Simulation summary

r²SCAN+rVV10 run on Pt1 Se4 W1 (No. 12) finished: volumetric mass density = 8.826 g/cm^3, average nearest-neighbor distance = 2.532 angstrom, a-axis lattice constant = 12.95 angstrom, length of lattice vector b = 3.538 angstrom, length of lattice vector c = 6.500 angstrom, conventional-cell β = 118.6 °
PBEsol run on PbHg3TeSe3 (Cm) finished: volumetric mass density = 8.134 g/cm^3, average nearest-neighbor distance = 2.704 angstrom, a-axis lattice constant = 15.56 angstrom, length of lattice vector b = 4.441 angstrom, length of lattice vector c = 7.283 angstrom, conventional-cell β = 107.8 °
r²SCAN run on C7 Ge1 Sn8 (No. 81) finished: volumetric mass density = 5.512 g/cm^3, average nearest-neighbor distance = 2.000 angstrom, a-axis lattice constant = 5.318 angstrom, length of lattice vector c = 11.79 angstrom, ⟨d⟩ from the C site to its 4 NNs = 2.129 angstrom
r²SCAN run on Ta3VC4 (Pm-3m) finished: volumetric mass density = 12.43 g/cm^3, average nearest-neighbor distance = 2.205 angstrom, a-axis lattice constant = 4.410 angstrom, ⟨d⟩ from the V site to its 6 NNs = 2.205 angstrom
HSE06+D3 run on C₂H₉N₄O₄Sb (No. 9) finished: volumetric mass density = 2.371 g/cm^3, average nearest-neighbor distance = 1.126 angstrom, a-axis lattice constant = 6.579 angstrom, length of lattice vector b = 7.011 angstrom, length of lattice vector c = 16.80 angstrom, conventional-cell β = 96.56 °
r²SCAN run on Mo4Au3O12 (Im-3), +2% biaxial strain in the (001) plane finished: volumetric mass density = 8.303 g/cm^3, average nearest-neighbor distance = 2.030 angstrom, ε⊥ (normal to the (001) plane) = -0.981 %
r²SCAN run on Si5 Sn7 (No. 6) finished: volumetric mass density = 4.796 g/cm^3, average nearest-neighbor distance = 2.544 angstrom, a-axis lattice constant = 6.021 angstrom, length of lattice vector b = 4.279 angstrom, length of lattice vector c = 13.05 angstrom, conventional-cell β = 90.02 °
r²SCAN run on Rb3CrTe4 (I-43m), -0.5% biaxial strain in the (001) plane finished: volumetric mass density = 4.091 g/cm^3, average nearest-neighbor distance = 2.915 angstrom, shortest Cr–neighbor distance in the first coordination shell = 2.527 angstrom, distance from Cr to its farthest first-shell neighbor = 2.527 angstrom, ε⊥ (normal to the (001) plane) = 0.287 %
r²SCAN run on B1 Hf1 Ir6 Zr1 (No. 216), (001) in-plane biaxial strain of +3% finished: volumetric mass density = 17.52 g/cm^3, average nearest-neighbor distance = 2.266 angstrom, shortest Hf–neighbor distance in the first coordination shell = 2.862 angstrom, distance from Hf to its farthest first-shell neighbor = 2.939 angstrom, ε⊥ (normal to the (001) plane) = -2.425 %
PBEsol run on Mn2 Sn2 Yb1 (No. 139) (remark: not the ground state) finished: volumetric mass density = 8.592 g/cm^3, average nearest-neighbor distance = 2.708 angstrom, a-axis lattice constant = 4.095 angstrom, length of lattice vector c = 11.99 angstrom, ⟨d⟩ from the Sn site to its 5 NNs = 2.635 angstrom
r²SCAN run on Al6 Ni1 Ru5 (No. 65) finished: volumetric mass density = 7.707 g/cm^3, average nearest-neighbor distance = 2.553 angstrom, a-axis lattice constant = 4.180 angstrom, length of lattice vector b = 12.54 angstrom, length of lattice vector c = 5.970 angstrom, ⟨d⟩ from the Ni site to its 8 NNs = 2.573 angstrom
r²SCAN run on Co5 P5 V4 (No. 82) finished: volumetric mass density = 5.918 g/cm^3, average nearest-neighbor distance = 2.251 angstrom, a-axis lattice constant = 8.319 angstrom, length of lattice vector c = 5.298 angstrom, average first-shell bond length around the P site = 2.471 angstrom
r²SCAN run on Ca1 O2 Zn1 (No. 11), P = 2 GPa finished: volumetric mass density = 4.571 g/cm^3, average nearest-neighbor distance = 2.013 angstrom, ⟨d⟩ from the Zn site to its 2 NNs = 1.990 angstrom
r²SCAN run on Cd1 Ni3 (No. 139) finished: volumetric mass density = 9.482 g/cm^3, average nearest-neighbor distance = 2.602 angstrom, a-axis lattice constant = 3.733 angstrom, length of lattice vector c = 7.249 angstrom, ⟨d⟩ from the Cd site to its 12 NNs = 2.614 angstrom
PBEsol run on Co1 Hf2 Ir2 Mo1 Si3 (No. 38) finished: volumetric mass density = 12.49 g/cm^3, average nearest-neighbor distance = 2.463 angstrom, a-axis lattice constant = 3.845 angstrom, length of lattice vector b = 10.64 angstrom, length of lattice vector c = 6.376 angstrom, ⟨d⟩ from the Hf site to its 15 NNs = 2.948 angstrom
r²SCAN run on Ge1 Nb7 (No. 139) finished: volumetric mass density = 8.498 g/cm^3, average nearest-neighbor distance = 2.834 angstrom, a-axis lattice constant = 4.653 angstrom, length of lattice vector c = 13.05 angstrom, ⟨d⟩ from the Ge site to its 8 NNs = 2.853 angstrom